Computed values

Crystal & Case & Theory & Remark & Bader atomic charge of the Mo atom taking part in the reaction, at the transition state [e] & Bader atomic charge of the C atom taking part in the reaction, at the transition state [e] & Bader atomic charge of the H atom taking part in the reaction, at the transition state [e] \\
\hline
clean Mo(110) & reaction Ru(EtCp)2 → C14H17Ru* + H* (by C-H scission; Ru(EtCp)2 = bis(ethylcyclopentadienyl)ruthenium) at a full inhibitor layer of pyridine (bound by pyridine → C5H4N* + ½ H2; 4.6 per nm²), 1.54 nm² cell & r2SCAN+rVV10 & the inhibitors move aside, over an unknown barrier & 0.27 & -0.25 & -0.17 \\